a (111) superlattice of perovskite SrZrO3 and BaZrO3, 1 and 1 cation planes in turn, stress-free, space group Pmn21, pseudocubic axes a ≤ b ≤ c; DFT-LDA (remark: not checked against measurements); mean Zr polar displacement ⟨ua⟩: 0.000 angstrom; site-averaged Zr polar displacement δb: 0.011 angstrom; site-averaged Zr polar displacement δc: 0.011 angstrom
perovskite SrZrO3 with 1 In for Zr and 1 interstitial H in 8 formula units, lowest arrangement found, stress-free, space group P1, pseudocubic axes a ≤ b ≤ c; r2SCAN+rVV10 (remark: not checked against measurements; includes local shifts around the defects); mean Zr polar displacement ⟨ua⟩: 0.008 angstrom; site-averaged Zr polar displacement δb: 0.005 angstrom; site-averaged Zr polar displacement δc: 0.022 angstrom